Calculated properties

La3Ga4 in Immm / DFT-PBEsol / density of states within about 0.4 eV of the Fermi energy 0.883 states/eV per atom / modulus of rigidity (Hill average) 27.54 GPa / polycrystalline Young's modulus (Hill) 71.20 GPa / Poisson's ratio (Voigt–Reuss–Hill average) 0.293 / polycrystalline longitudinal elastic wave velocity vl 3.785 km s⁻¹ / vt (polycrystal) 2.049 km s⁻¹